Calculated properties

Pm-3m FeCo(110)/Pnma lanthanum indate (100) junction / r2SCAN+rVV10 / shortest distance across: 1.97 Å / interface dipole: 0.94 eV
Al$_{0.1875}$In$_{0.8125}$Sb/Al$_{0.8125}$In$_{0.1875}$Sb heterojunction on In$_{0.75}$Ga$_{0.25}$Sb(001) / HSE06 + spin-orbit coupling / electron barrier from the first layer into the second: 0.500 eV / hole barrier from the first layer into the second: 0.176 eV / theoretical first layer's gap: 0.430 eV / theoretical second layer's gap: 1.107 eV